r2SCAN+rVV10 gives a shorted capacitor of wurtzite GaN (0001) between Al(111) electrodes (8 cation planes thick, fcc Al strained to fit the film, single domain, at the interface that the polarization points away from) (remark: not checked against measurements; an electrode reconstructed; an interface reacted) an areal density of N(film)–Al(electrode) contacts of 41.8 per nm², a min. contact length (film N to electrode Al) of 1.83 Å, an average length of interfacial contacts between N atoms of the film and Al atoms of the electrode of 1.90 Å, an areal density of Ga(film)–Al(electrode) contacts of 11.4 per nm², a min. contact length (film Ga to electrode Al) of 2.49 Å and an average length of interfacial contacts between Ga atoms of the film and Al atoms of the electrode of 2.52 Å.
r2SCAN+rVV10 gives a short-circuited Al(111)/wurtzite Al0.67Sc0.33N(0001)/Al(111) capacitor (6 cation planes thick, ordered alloy with zigzag chains of the rarer cation, fcc Al strained to fit the film, abrupt single-domain model, at the interface that the polarization points away from) (remark: not checked against measurements; an electrode reconstructed) an areal density of N(film)–Al(electrode) contacts of 10.9 per nm², a min. contact length (film N to electrode Al) of 1.92 Å, an average length of interfacial contacts between N atoms of the film and Al atoms of the electrode of 1.94 Å, an areal density of Sc(film)–Al(electrode) contacts of 14.5 per nm², a min. contact length (film Sc to electrode Al) of 2.97 Å and an average length of interfacial contacts between Sc atoms of the film and Al atoms of the electrode of 3.24 Å.